DD-PBE0 on HSE06 geometries run on monoclinic HfO2 (P21/c), (Nb_Hf + H_i) complex, charge +1, spin 1/2, about C1 symmetry, nucleus: H with 1 O at 0.98 Å and 1 Nb at 2.33 Å, part of the defect, 2.33 Å from the atom with the most spin finished: ¹H Fermi contact coupling = 16.3 MHz, ¹H anisotropic hyperfine constant b (A∥ = a + 2b) = 5.45 MHz, net unpaired spin inside the atomic Voronoi polyhedron = 0.017 electrons
r2SCAN on HSE06 geometries run on zircon-type HfSiO4, (Ti_Hf + H_i) complex, charge 0, spin 1/2, about C1 symmetry, nucleus: H with 1 O at 0.98 Å, part of the defect, 2.42 Å from the atom with the most spin finished: ¹H Fermi contact coupling = 1.97 MHz, ¹H anisotropic hyperfine constant b (A∥ = a + 2b) = 5.99 MHz, net unpaired spin inside the atomic Voronoi polyhedron = 0.009 electrons